Calculations on ordered Mg0.4Zn0.6O (I4/mmm) ((001) plane strained biaxially by +2%) with r2SCAN meta-GGA yield a strain perpendicular to the (001) plane of -1.778 %.
With r2SCAN meta-GGA, we obtain for GaAlAsBi (Pmc2_1) an atomic volume of 27 Å3/atom.
Calculations on Mg3RhAl3Si2 (P-62m) with TM yield an E_f of -0.3 eV atom⁻¹.
With rSCAN, we obtain for CuAgZnSiS4 (I-4) a hole conductivity effective mass (directional harmonic mean) of 0.584 m0.